Within PBEsol on HSE06 geometries, Mg on C's site next to O on C's site in C in Fd-3m (charge +1, spin 3/2, about Cs symmetry, nucleus: C with 4 C at 1.53 to 1.55 Å, 2.33 Å from the atom with the most spin, mean of 2 alike) (remark: the ground state is unsure) is found to have a carbon-13 contact hyperfine coupling of 12.7 MHz, an axial component b of the carbon-13 hyperfine tensor (A∥ = a + 2b) of 1.82 MHz and a site spin magnetisation (Voronoi-cell integration) of 0.044 electrons.

SiF4 adsorbed on Si0.5Ge0.5(100), with OH on each dimer's Si and H on its Ge, on alternate sides of the row (coverage 0.82 per nm², intact) was studied in rev-vdW-DF2//r2SCAN+rVV10 (remark: not checked against measurements; one random arrangement of the alloy), where its adsorption energy E_ads (negative = exothermic) equals -0.32 eV.

A surface O atom (bonded to 3 Hf, and to W of the adsorbate; 0.8 Å below the adsorbate-free surface's top heavy atom) beside the adsorbed product of the step WF6 → WF5* + F* on clean monoclinic HfO2(-111) surface (surface coverage 0.76 nm⁻²) was studied in HSE06 ΔSCF on r2SCAN+rVV10 geometries (remark: its lab check passed, but had no case like this; the product may have lower forms), where its E_B(O 1s) (adsorbate-free surface E_vac = 0, calibrated to one experimental line) equals 536.66 eV and its O 1s binding energy shift relative to the substrate peak equals 1.18 eV.

An O atom (bonded to 2 In and 2 Ga; 2.43 Å from the defect) at an O vacancy holding one H (charge +1; as H on metal; the missing O was bonded to 3 In and 1 Ga; nearest metals Ga at 1.9 Å, In at 2.1 Å, In at 2.3 Å, In at 2.7 Å and In at 3.6 Å) in amorphous oxide of In and Ga in the atomic ratio 1:2 was studied in r2SCAN (remark: such values missed their lab check; a learned potential made the glass), where its ¹⁷O quadrupole coupling constant (C_Q) equals 3.01 MHz and its quadrupolar asymmetry equals 0.67.

Within optB88-vdW//rev-vdW-DF2, adsorbed SiH3 on Si-terminated CoSi2(111) carrying 5.4 pre-adsorbed Co per nm² (surface cell area 1.12 nm²) (remark: the same calculation in rev-vdW-DF2 missed its lab check on clean surfaces) is found to have a formation energy relative to SiH4(g) and H2(g) of -2.15 eV and a change in adsorption energy relative to the clean surface (positive = weaker binding) of -1.34 eV.

An O atom (neighbours Ga at 1.91 Å (which has 3 O), Zn at 1.95 Å (4 O), In at 2.16 Å (6 O); 2.86 Å from the defect) at an O vacancy with one H 2.2 Å away (charge 0; as H on metal; the missing O was bonded to 2 In and 1 Ga; the metals nearest to the vacant site are In at 1.7 Å, Ga at 1.9 Å, In at 2.9 Å, Zn at 3.2 Å and In at 3.4 Å) in non-crystalline In–Ga–Zn oxide with [In]:[Ga]:[Zn] = 3:1:1 was studied in HSE06 on r2SCAN geometries (remark: a learned potential made the glass; it may ionize in a larger cell; this form is never the stable one in HSE06), where its s-like net spin within the atom's PAW radius equals 0.012 electrons and its atomic p spin population (PAW sphere) equals 0.075 electrons.

Vacancy-mediated Ga diffusion in PtAl2 intermetallic in Fm-3m (Al sublattice, paired with V_Al, rich limits at the elemental references or the onset of spontaneous vacancy formation, other compounds not considered) was studied in PBEsol on r2SCAN geometries (remark: the same calculation in r2SCAN missed its lab check; diffusion in real samples may be far faster), where its diffusion activation energy at the equilibrium vacancy concentration under Pt-rich conditions equals 2.10 eV and its diffusion activation energy at the equilibrium vacancy concentration under Al-rich conditions equals 3.40 eV.

the reaction AlH3(N(CH3)3)* → AlH2(N(CH3)3)* + H* on Al-terminated γ-TiAl(110) precovered with 8.8 Cl per nm² (surface cell area 1.37 nm²) was studied in harmonic transition-state theory on RPBE//rev-vdW-DF2 (remark: the layer has a lower arrangement that the search missed; the surface itself rearranges; counts from the reactant's rearranged layer; the search may have missed a lower arrangement of the layer; may include a further rebuilding of the surface; the layer is metastable; no saddle, as the path falls straight to the products; may be too fast, as any rise to the separated fragments isn't counted), where its log10 of the reactive sticking probability at 300 °C, assuming no blocking by the layer equals -4.7.

Within G0W0@ωB97X-D3(BJ)//ωB97X-D3(BJ), gaseous SeO2(OH)2 (name: dihydroxodioxoselenium) (remark: not checked against measurements) is found to have a vertical ionization energy from occupied level 11 (counted from the HOMO, degenerate levels as one) of 22.7 eV, a vertical ionization energy from occupied level 12 (counted from the HOMO, degenerate levels as one) of 30.9 eV, a vertical ionization energy from occupied level 13 (counted from the HOMO, degenerate levels as one) of 31.9 eV, a vertical ionization energy from occupied level 14 (counted from the HOMO, degenerate levels as one) of 33.3 eV and a vertical ionization energy from occupied level 15 (counted from the HOMO, degenerate levels as one) of 35.3 eV.

α-Ga2O3 (R-3c) containing 1.3×10²¹ cm⁻³ substitutional Ta on Ga sites (3.12% site fraction) (periodic neutral dopants, r2SCAN lattice of the undoped material, dopant site symmetry 1, SOC not included) was studied in TASK on r2SCAN geometries (remark: not checked against measurements; another form is close in energy, and other methods may prefer it; dopant states pin the Fermi level, so the carrier count is an estimate), where its average minority-spin Ta d-level energy in the conduction band above the valence-band edge equals 7.10 eV, its onset of the minority-spin Ta d-derived conduction-band states above the VBM equals 6.87 eV, its top of the spin-minority Ta d states lying in the conduction band relative to the valence band maximum equals 7.46 eV, its occupancy of the minority-spin Ta d level in the conduction band equals 0.0 % and its localisation on Ta of the minority-spin Ta d level resonant in the conduction band equals 62 %.

the gas-phase dissociative electron attachment e⁻ + Ag(dmae) → Ag + dmae⁻ (dmae: 2-dimethylaminoethoxo) was studied in CCSD(T)//ωB97X-D3(BJ) (remark: not checked against measurements), where its E_th (thermochemical, 0 K) equals 0.52 eV.

The etch step (*N)3Si(NH2) + HCl(g) → (*N)2SiCl(NH2) + *NH (HCl breaking the Si-N back bond) on β-Si3N4(10-10) slab capped with 4.5 NH2/nm² and 4.5 NH/nm² (1.32 nm² surface cell) was studied in transition-state theory on HSE06-D3(BJ)//r2SCAN+rVV10 (remark: r2SCAN+rVV10 missed its lab check on barriers; a higher saddle may lie on the way; the saddle covers only a later part of the step), where its decadic logarithm of the barrier-crossing frequency per vacant site in s⁻¹ from the gas at 1 Torr and 600 °C equals -3.0.

An H atom (of a hydroxyl; nearest O at 0.984 and 1.86 Å; its O has Zn at 1.97 Å (which has 5 O), Zn at 2.16 Å (4 O), In at 2.22 Å (6 O)) at interstitial H (charge +1; as a hydroxyl; nearest metals Zn at 2.4 Å, In at 2.5 Å, Zn at 2.5 Å, Ga at 2.6 Å and Zn at 2.7 Å) in non-crystalline In–Ga–Zn oxide with [In]:[Ga]:[Zn] = 3:2:1 was studied in HSE06 on r2SCAN geometries (remark: such values missed their lab check, which had only other elements; a learned potential made the glass), where its ²H QCC (C_Q) equals 0.235 MHz and its quadrupolar asymmetry equals 0.07.

In on the Zr site (In_Zr) in HfZrO4 (hafnium zirconium oxide) in P2_1 (alloy with an ordered atomic arrangement) was studied in HSE06 (remark: the host's gap may be too narrow; not checked against measurements), where its (+/-) CTL above the VBM equals 0.92 eV.

Br on the O site (Br_O) in cubic La2O3 in Ia-3 (optimal growth conditions for doping, Br at -3.84 eV and O at -6.12 eV on a chemical-potential scale where the pure elements are 0) was studied in r2SCAN with HSE06 band edges (remark: not converged with the cell's size; not checked against measurements), where its charge-state +1 formation energy (E_F at the VB maximum) equals -1.80 eV and its E_form (E_F at midgap) equals 0.66 eV.

Within DD-PBE0 on HSE06 geometries, a complex of a F interstitial defect and Nb on the Zr site (F_i–Nb_Zr) in monoclinic ZrO2 (charge -1, spin 1/2, about C1 symmetry, nucleus: Nb with 7 O at 1.97 to 2.39 Å, part of the defect and with the most spin) (remark: transition-metal guests' couplings missed their lab check; much of the isotropic part may be the PAW potential's error; the PAW potential put a test molecule's isotropic part far off; the orbital term is left out, and may be large) is found to have a ⁹³Nb Fermi contact hyperfine coupling a_iso of -183 MHz.